Simulation summary

When Ta$_2$Se$_5$ (space group Pmmn, orthorhombic) (-1% (001) biaxial strain) is calculated with HSE06+D3, the calculated smallest direct gap is 1.408 eV, the elastic strain energy is 1.881 meV atom⁻¹ and the avg. in-plane stress (+ = tension) is -0.752 GPa. When C5H6N2O4 (space group P-1) (+3% biaxial strain in the (010) plane) is calculated with HSE06+D3, the calculated smallest direct gap is 5.003 eV. When CSi$_5$ (space group R32, rhombohedral) (+1% biaxial (0001) strain at constant perpendicular cell length) is calculated with vdW-DF-cx, the calculated smallest direct gap is 0.986 eV. When Al$_2$B$_4$As$_3$PSb$_2$ (space group Cm, monoclinic) (-1.5% uniaxial deformation along [010]) is calculated with DFT-HSE06, the calculated smallest direct gap is 1.121 eV, the directionally averaged hole effective mass (harmonic mean) is 0.267 mₑ, the elastic strain energy is 2.451 meV atom⁻¹ and the σ (uniaxial, tension positive) is -2.990 GPa.